Simulation summary

DFT (r2SCAN) gives tetragonal BaTaRuAs2 (I-4m2) an electrons per atom (filled shells, Ba 5p) of 6.0, a band centre from the Fermi level (filled shells, Ba 5p) of -14.45 eV, an electrons per atom (filled shells, Ta 5d) of 4.0, a band centre from the Fermi level (filled shells, Ta 5d) of -3.05 eV, an electrons per atom (filled shells, Ru 4d) of 7.4 and a band centre from the Fermi level (filled shells, Ru 4d) of -2.64 eV.
DFT (r2SCAN) gives hexagonal Ti2Ni12P7 (P-6) a plasma frequency of 1.31 eV, a rms Fermi velocity of 1.36 ×10⁵ m/s, a resistivity times mean free path of 43.6 ×10⁻¹⁶ Ω m², a lowest plasma frequency of 1.12 eV, a highest plasma frequency of 1.62 eV and a resistivity times mean free path along best axis of 28.2 ×10⁻¹⁶ Ω m².
DFT (r2SCAN) predicts that monoclinic NiIr5 (Cm) has a resistivity times mean free path along worst axis of 13.2 ×10⁻¹⁶ Ω m².
DFT (r2SCAN) gives cubic Tl2Ru2O7 (Fd-3m) an energy above hull of 0.0 meV/atom, a cohesive energy of 4.37 eV/atom, a density of 9.00 g/cm³ and a formation energy with spin-orbit coupling of -1.019 eV/atom.
DFT (r2SCAN) gives MnFeSi (P3m1) a mean interband ε2 from 800 to 2500 nm of 27.
DFT (r2SCAN) gives Ta2Mn5AlB2 (P4/mbm) a quadrupole coupling size (Al) of 0.831 MHz, a highest NQR line (Al) of 0.249 MHz, a field gradient Vzz (B) of -0.53 ×10²¹ V/m², a field gradient's asymmetry (B) of 0.01, a quadrupole coupling size (B) of 0.516 MHz and a highest NQR line (B) of 0.258 MHz.
DFT (r2SCAN) gives cubic Cr6AlP (Pm-3) a bulk modulus of 98 GPa.
DFT (r2SCAN) predicts that orthorhombic NbGaAl (Cmcm) has a field gradient Vzz (Nb) of -7.02 ×10²¹ V/m², a field gradient's asymmetry (Nb) of 0.81, a quadrupole coupling size (Nb) of 54.3 MHz, a highest NQR line (Nb) of 8.56 MHz, a field gradient Vzz (Ga) of 8.00 ×10²¹ V/m² and a field gradient's asymmetry (Ga) of 0.56.
DFT (r2SCAN) gives BaLaAu2Zn2 (P-3m1) a volume of 25.7 Å³ per atom.
DFT (r2SCAN) gives tetragonal VFeGa (I4mm) (remark: metallic, and in good metals electrons carry most of the heat) a bulk over shear modulus of 1.76, a longitudinal sound speed of 5.45 km/s, a transverse sound speed of 3.10 km/s, a mean sound speed of 3.45 km/s, a Debye temperature of 437 K and a minimum lattice thermal conductivity of 1.2 W/(m K).
DFT (r2SCAN) predicts that orthorhombic LaYbO3 (Pnma) has a shear modulus of 68.8 GPa, a Young's modulus of 179 GPa, a Poisson ratio of 0.30, a density of 8.10 g/cm³, a hydrostatic bulk modulus of 150 GPa and a universal anisotropy index of 0.07.
DFT (r2SCAN) predicts that monoclinic ZnTiAs2O6 (Cm) has a mean electron effective mass of 3.20 electron masses.
DFT (r2SCAN) predicts that cubic Cs2RbBiF6 (Fm-3m) has a field gradient Vzz (Cs) of 0.00 ×10²¹ V/m², a field gradient Vzz (Rb) of 0.00 ×10²¹ V/m², a field gradient Vzz (Bi) of 0.00 ×10²¹ V/m², a field gradient Vzz (F) of 3.02 ×10²¹ V/m² and a field gradient's asymmetry (F) of 0.00.
DFT (r2SCAN) gives orthorhombic YCoRu (Imma) a volume of 16.8 Å³ per atom.
r²SCAN+U predicts that monoclinic MnOF (C2/m) has an elastic constant (C11) of 148 GPa, an elastic constant (C12) of 13.3 GPa, an elastic constant (C13) of 73.3 GPa, an elastic constant (C22) of 446 GPa, an elastic constant (C23) of 108 GPa and an elastic constant (C33) of 290 GPa.
r²SCAN+U predicts that double perovskite LiLa2MoO6 has an effective density of valence states at 300 K of 4.6e+20 per cm³, a distance to the next valence band of its spin of 0.00 eV and a distance to the valence top of the other spin of 1.76 eV.